{"formula": "NaAgCu2O4", "sg": "P-1", "xc": "Boltzmann equation in r2SCAN+U", "remark": "without scattering by spins", "maximum-to-minimum directional phonon thermal conductivity ratio at 300 K from r²SCAN+U": 3.2, "smallest eigenvalue of the κ_lat tensor (r2SCAN+U, T = 300 K) [W/m·K]": 6.14, "directionally averaged κ_L at 300 K (BTE, r2SCAN+U) [W/m·K]": 12.21}
{"formula": "monoclinic CuO", "xc": "Boltzmann equation in r2SCAN+U", "remark": "without scattering by spins", "maximum-to-minimum directional phonon thermal conductivity ratio at 300 K from r²SCAN+U": 2.2, "smallest eigenvalue of the κ_lat tensor (r2SCAN+U, T = 300 K) [W/m·K]": 31.72, "directionally averaged κ_L at 300 K (BTE, r2SCAN+U) [W/m·K]": 48.42, "lab value": "thermal conductivity 13.5 W/(m K) (298 K)"}
{"formula": "KCoMn2O6", "sg": "Cmcm", "xc": "Boltzmann equation in r2SCAN+U", "remark": "without scattering by spins", "maximum-to-minimum directional phonon thermal conductivity ratio at 300 K from r²SCAN+U": 18.8, "smallest eigenvalue of the κ_lat tensor (r2SCAN+U, T = 300 K) [W/m·K]": 1.74, "directionally averaged κ_L at 300 K (BTE, r2SCAN+U) [W/m·K]": 20.92}